Calculated properties

1. pristine platinum (111) substrate, O atom (in OH; bonded to H, and to Pt of the surface; accepting an H bond from O) of reacted H2O2 (split into 2 × OH (on Pt)), coverage 0.94 per nm²: r2SCAN on r2SCAN+rVV10 geometries (remark: other products may be lower) Bader charge of O (ground state) -1.05 e, Bader charge of O (with the core hole, counting its charge) -0.96 e, adsorbate's gain of Bader electrons with the core hole (which overstates the charge transfer) 0.56
2. volume diffusion of copper in ruthenium: rev-vdW-DF2 (remark: the same calculation in r2SCAN missed its lab check) activation energy including any defect formation 4.75 eV
3. 4H-SiC (P63mc), N interstitial defect adjacent to a native C interstitial, in its lowest form at each charge: HSE (remark: not checked against measurements) change in formation energy at a hydrostatic volume change of -1.5% (charge -1, Fermi level at the valence band top) 428 meV, change in formation energy at a hydrostatic volume change of +1.5% (charge -1, Fermi level at the valence band top) -416 meV, change in formation energy at -2% biaxial strain in the (001) plane (charge -1, Fermi level at the valence band top) 1087 meV, change in formation energy at +2% biaxial strain in the (001) plane (charge -1, Fermi level at the valence band top) -1209 meV, change in formation energy at -1% strain under uniaxial stress along [100] in the most favourable orientation (charge -1, Fermi level at the valence band top) 33 meV, change in formation energy at +1% strain under uniaxial stress along [100] in the most favourable orientation (charge -1, Fermi level at the valence band top) -461 meV
4. amorphous In-Zn-O with In:Zn = 1:5, O atom (neighbours Zn at 1.98 Å (which has 4 O), Zn at 2.00 Å (4 O), In at 2.08 Å (5 O), In at 2.29 Å (6 O)), defect-free, quenched sample 5, 1 eV broadening, energy scale calibrated to ZnO's measured peak: r2SCAN with a full core hole (remark: such values missed their lab check; a learned potential made the glass) onset of the O K-edge absorption (where the cross-section reaches 0.25 Mb) 531.74 eV, centroid of the O K-edge absorption (over 528 to 548 eV) 538.37 eV, peak energy of the O K-edge absorption (1st of 2 peaks) 533.8 eV, peak energy of the O K-edge absorption (2nd of 2 peaks) 537.2 eV
5. wurtzite GaN (P63mc), interstitial Fe, net spin 4 μB at charge +2 and 3 μB at charge +1: r²SCAN (remark: such values missed their lab check) emission width at 0 K (hole capture at charge +1) 0.31 eV
6. Cl/Si(111) (1 ML, one Cl on each top Si), surface Cl atom (bonded to Al of the adsorbate; 3.0 Å above the adsorbate-free surface's top heavy atom) beside reacted AlMe2(OiPr) (split into C4H10AlClO (with Cl from the slab, with no bond to the surface) and CH3 (on Si)), coverage 0.87 per nm²: HSE06 ΔSCF on r2SCAN+rVV10 geometries (remark: its lab check passed, but had no case like this; other products may be lower) core-level Cl 2p3/2 binding energy (from the vacuum level of the adsorbate-free surface, calibrated to one measured line) 204.45 eV
7. α-cristobalite SiO2(101) with 4.9 single silanols per nm², band of the Si-O stretch of OH bonded to Si (mixed with the bend of OH bonded to Si; motion of the slab's own bonds; the lower in wavenumber of 2 such; one mode per cell) at the reacting site before the step O-MoCl4* + H2O → O-MoCl3(OH)* + HCl (earlier: MoCl5 binds at O-H and loses Cl as HCl), 1.6 nm² cell: GGA-PBEsol mean length of the stretching bonds 1.639 Å
8. F on O's site in amorphous In-Ga-Zn oxide (In:Ga:Zn = 1:4:1), charge +1, as a fluoride ion, with F bonded to Ga at 1.86 Å, Ga at 2.09 Å, Ga at 2.22 Å: r²SCAN (remark: a learned potential made the glass) highest harmonic wavenumber of the defect's atoms, with the host held 508 cm-1, Bader charge of that F -0.80 e
9. (10-14) MnCl2, reaction Mn* + Cl* + CF3COOH(g) → Mn(CF3COO)* + HCl(g) at a top Mn atom (originally bonded to 5 Cl), 1.58 nm² cell: ωB97M-V//r2SCAN+rVV10 (remark: not checked against measurements) reaction energy of the ligand's uptake 0.10 eV
10. CdTe, Bi substitutional on Cd, charge +1, atom: Cd with 4 Te at 2.82 to 2.88 Å, 4.7 Å from the defect: HSE06 ΔSCF on r2SCAN geometries (remark: such values missed their lab check, which had only other elements) core-level Cd 3d binding-energy shift (relative to the perfect crystal) 0.29 eV
11. Al3Cu2 (P-3m1), unsupported Ø 0.74 nm nanowire with [2-1-10] axial orientation, made, 12 atoms per repeat, as Al7Cu5: PBEsol on rescaled r2SCAN geometries (remark: not checked against measurements; partly reconstructed from the ideal cut) excess energy over the bulk crystal (0 K, surplus atoms referred to Cu metal) 0.762 eV/atom, excess energy per nominal surface area (0 K, surplus atoms referred to Cu metal) 1.55 J/m²
12. amorphous Si2N2O with NH2, OH and NH surface densities of 1.7, 3.4 and 3.4 nm⁻², respectively, etch step (*N)(*O)2SiF + HF(g) → (*N)(*O)SiF2 + *OH (HF breaking the Si-O back bond), at the Si that starts bonded to F at 1.59, O at 1.62, O at 1.62 and N at 1.70 Å, whose 1.62 Å bond breaks, 1.18 nm² cell: r2SCAN+rVV10 (remark: this method missed its lab check on barriers; a higher saddle may lie on the way; its edge-sharing tetrahedra may be unusually reactive; one patch of a glass that a learned potential made; one site of one small amorphous model; the surface is metastable, as it has a lower form) activation barrier (from the adsorbed state) 1.10 eV, transition-state energy (relative to the separated reactants) 0.27 eV, reverse barrier 0.73 eV